Within r2SCAN meta-GGA, Ti3Ni3GeSi2 (Imm2) is found to have a theoretical smallest valence-to-conduction band gap at the same k-point of 0.936 eV. hexagonal Ti4GaAlN2 (No. 187) was studied in DFT (PBEsol), where its length of lattice vector a equals 2.972 Å, its c-axis length equals 13.36 Å, its ρ_calc equals 5.138 g/cm3 and its average nearest-neighbor distance equals 2.244 Å.